Simulation summary

Q: What does r²SCAN give for LiBa2Si3 (lithium barium silicide) (Fddd)?
A: The zz component of the Li electric-field-gradient tensor in its principal axis system is 0.31 ×10²¹ V/m², the ηQ(Li) is 0.06, the magnitude of the Li quadrupole coupling constant is 0.298 MHz and the highest NQR transition frequency for Li is 0.149 MHz.

Q: What does r2SCAN+rVV10 give for Na3Ca2USe6 (sodium calcium uranium selenide) (C2/m)?
A: The zz component of the Ca electric-field-gradient tensor in its principal axis system is 0.57 ×10²¹ V/m², the ηQ(Ca) is 0.14, the magnitude of the Ca quadrupole coupling constant is 0.562 MHz and the highest NQR transition frequency for Ca is 0.120 MHz.